Calculated properties

* W$_4$Mo$_5$ (I4/mmm), point defect $\mathrm{Re_{W}}$, 1 in 12: TPSS (remark: doubtful: it includes the strain energy of another functional's geometry) ΔE$_{sub}$ 0.13 eV